{"formula": "a free-standing (010) film of 6 cation layers cut from polar orthorhombic (Pca21) Hf0.5Zr0.5O2", "case": "polar axis c, Hf and Zr in alternate planes, 2×1 cell, bare, doped with 2 N for O and 1 O vacancy per 53 Å² cell, dopants in the outermost cation layer", "xc": "one-shot HSE06 on r2SCAN+rVV10 orbitals and geometries", "remark": "the same calculation in r2SCAN+rVV10 missed its lab check; the doped film is only metastable with the dopants in the middle; includes a rearrangement of a face with the dopants in the middle", "energy of segregation from the center of the slab (negative if exothermic) [eV per N]": -0.077}